Calculated properties

When the (211) surface of Zr4Ni2N [Fd-3m] (no spin) is calculated with PBEsol, the surface energy σ is 2.17 J m⁻².
We ran r²SCAN on the (100) surface of Ba2 Ge4 Pd5 [Cmce, no. 64] and found that its surface energy σ is 0.79 J m⁻².
We ran optB86b-vdW on the (021) surface of Te5 Ti1 [Cmcm, no. 63] and found that its surface energy σ is 0.28 J m⁻².
When the (310) surface of Hf1 O6 Pb2 Zr1 [Cm, no. 8] is calculated with r²SCAN, the surface energy σ is 1.09 J m⁻².
When the (102) surface of O2 Pb1 Zr2 [I4/mmm, no. 139] is calculated with r²SCAN, the surface energy σ is 1.02 J m⁻².
We ran r2SCAN+rVV10 on the (102) surface of In2SnSe [I-42d] and found that its surface energy σ is 0.54 J m⁻².
We ran r2SCAN+rVV10 on the (001) surface of As1 Pt5 Zn1 [P4/mmm, no. 123] and found that its surface energy σ is 1.50 J m⁻².
We ran r²SCAN on the (01-1) surface of Ag1 H48 Mn8 Na7 Sr8 [Cm, no. 8] (remark: may be polar) and found that its surface energy σ is 0.41 J m⁻².